{"formula": "GaN", "case": "In–Mn defect pair (In_Ga–Mn_Ga), charge 0, spin 2, about Cs symmetry, nucleus: Ga with 4 N at 1.94 to 1.95 Å, 3.15 Å from the atom with the most spin, mean of 2 alike", "xc": "r2SCAN on HSE06 geometries", "⁶⁹Ga quadrupole coupling constant [MHz]": -2.46, "net spin within the atom's Voronoi cell [electrons]": 0.011}
{"formula": "beta-Ga2O3", "sg": "C2/m", "case": "Ti on Ga's site, charge 0, spin 1/2, on the Ga site with 6 O at a mean 2.00 Å, about Cs symmetry, nucleus: Ga with 4 O at 1.83 to 1.87 Å, 3.32 Å from the atom with the most spin", "xc": "r2SCAN on HSE06 geometries", "⁶⁹Ga quadrupole coupling constant [MHz]": 15.5, "net spin within the atom's Voronoi cell [electrons]": 0.001}